Calculations on methoxo(methyl)bis(methylcyclopentadienyl)hafnium adsorbed on a full inhibitor layer of butylphosphonic acid (bound by BuPO3H2 + OH* → PC4H10O3* + H2O; 3.4 per nm²), less one molecule per cell, on amorphous SiO2 surface with an OH density of 4.1 nm⁻² (1.45 nm² cell) with rev-vdW-DF2//r2SCAN+rVV10 (remark: not checked against measurements; a better pose may have been missed; one patch of a glass that a learned potential made; the slab has a lower form) yield a molecular E_ads, negative for exothermic adsorption of -0.84 eV. With optB88-vdW//r2SCAN+rVV10, we obtain for MoO2Cl2 adsorbed on a full inhibitor layer of dichlorodimethylsilane (bound by SiMe2Cl2 + H* → SiC2H6Cl* + HCl; 3.6 per nm²), less one molecule per cell, on amorphous Al2O3 surface with an OH density of 7.2 nm⁻² (1.11 nm² cell) (remark: not checked against measurements; one patch of a glass that a learned potential made; the slab has a lower form) a molecular E_ads, negative for exothermic adsorption of -0.80 eV.